First-principles data

We ran r2SCAN on MnFe6Al5 (space group Cmmm, No. 65) and found that its shear modulus G is 58 GPa and its E-modulus is 144 GPa.
We ran r2SCAN+rVV10 on Rb5TlSe4 (space group Pmmn, No. 59) and found that its density ρ is 3.70 g cm⁻³, its ΔE vs. competing phases is 62 meV per atom and its energy of cohesion is 2.80 eV/atom.
We ran r2SCAN on LuAg2 (space group I4/mmm, No. 139) and found that its net spin moment is 0.00 μB/atom.
When Tm2Mn2Co15 (space group R-3m, No. 166) is calculated with r2SCAN, the mean atomic volume is 12.7 Å³/atom.
When příbramite (CuSbSe2) is calculated with r2SCAN+D4, the net spin moment is 0.00 μB/atom.
When PrInO3 (space group P63cm, No. 185) is calculated with HSE06 (remark: 4f levels left out), the calculated smallest valence-to-conduction band separation at the same k-point is 3.78 eV and the calculated band-gap energy (incl. SOC) is 3.55 eV.
When CuNbO3 (space group C2) is calculated with r2SCAN, the net spin moment is 0.00 μB/atom.
When an interstitial gallium atom (Ga_i) in wolframite-type MgMoO4 (space group P2/c, No. 13) is calculated with the study of a defect (r2SCAN, against HSE06's band edges), the defect formation energy at mid-gap under the most favorable growth conditions is -0.66 eV and the ΔE_f of the interstitial (E_F at mid-gap, μ of the pure element) is -2.47 eV.